## monoclinic Cu$_{2}$HgZn$_{5}$Al$_{2}$Te$_{10}$ [C2]
r2SCAN+rVV10 results
shallow-donor binding energy in the hydrogenic effective-mass approximation: 13.5 meV
donor Bohr radius: 47.1 angstrom
total (electronic + ionic) dielectric constant ε$_{0}$ for screening of a point charge: 11.3

## Ag3SbS3 [P212121]
r2SCAN meta-GGA results
shallow-donor binding energy in the hydrogenic effective-mass approximation: 76.7 meV
donor Bohr radius: 8.7 angstrom
total (electronic + ionic) dielectric constant ε$_{0}$ for screening of a point charge: 11.0

## ZnO [Cmcm]
r2SCAN meta-GGA results
shallow-donor binding energy in the hydrogenic effective-mass approximation: 9.1 meV
donor Bohr radius: 40.9 angstrom
total (electronic + ionic) dielectric constant ε$_{0}$ for screening of a point charge: 19.5

## tetragonal AgZn$_{2}$GaTe$_{4}$ [I-42m]
r2SCAN+rVV10 results
shallow-donor binding energy in the hydrogenic effective-mass approximation: 11.4 meV
donor Bohr radius: 56.9 angstrom
total (electronic + ionic) dielectric constant ε$_{0}$ for screening of a point charge: 11.1

## trigonal Ga$_{2}$HfS$_{4}$ [P3m1]
r2SCAN+rVV10 results
shallow-donor binding energy in the hydrogenic effective-mass approximation: 90.9 meV
donor Bohr radius: 6.0 angstrom
total (electronic + ionic) dielectric constant ε$_{0}$ for screening of a point charge: 13.7

## tetragonal HgCdBe$_{2}$Se$_{4}$ [I-4]
r2SCAN+rVV10 results
shallow-donor binding energy in the hydrogenic effective-mass approximation: 19.1 meV
donor Bohr radius: 32.4 angstrom
total (electronic + ionic) dielectric constant ε$_{0}$ for screening of a point charge: 11.7

## monoclinic ZnInAsTe [Cc]
r2SCAN+rVV10 results
shallow-donor binding energy in the hydrogenic effective-mass approximation: 5.0 meV
donor Bohr radius: 109.9 angstrom
total (electronic + ionic) dielectric constant ε$_{0}$ for screening of a point charge: 13.1

## trigonal YCuSeS [P3m1]
r2SCAN meta-GGA results
shallow-donor binding energy in the hydrogenic effective-mass approximation: 102.9 meV
donor Bohr radius: 4.9 angstrom
total (electronic + ionic) dielectric constant ε$_{0}$ for screening of a point charge: 14.2

## NaSbTe2 [Fd-3m]
r2SCAN+rVV10 results
shallow-donor binding energy in the hydrogenic effective-mass approximation: 0.3 meV
donor Bohr radius: 225.6 angstrom
total (electronic + ionic) dielectric constant ε$_{0}$ for screening of a point charge: 91.6

## trigonal Rb$_{4}$InHfZr$_{2}$SbO$_{12}$ [P3m1]
r2SCAN meta-GGA results
shallow-donor binding energy in the hydrogenic effective-mass approximation: 61.4 meV
donor Bohr radius: 7.5 angstrom
total (electronic + ionic) dielectric constant ε$_{0}$ for screening of a point charge: 14.9

## KBaZrNbO6 [F-43m]
r2SCAN meta-GGA results
shallow-donor binding energy in the hydrogenic effective-mass approximation: 0.9 meV
donor Bohr radius: 56.1 angstrom
total (electronic + ionic) dielectric constant ε$_{0}$ for screening of a point charge: 135.9

## orthorhombic LaLuSe$_{3}$ [Cmcm]
r2SCAN+rVV10 results
shallow-donor binding energy in the hydrogenic effective-mass approximation: 30.2 meV
donor Bohr radius: 13.4 angstrom
total (electronic + ionic) dielectric constant ε$_{0}$ for screening of a point charge: 17.8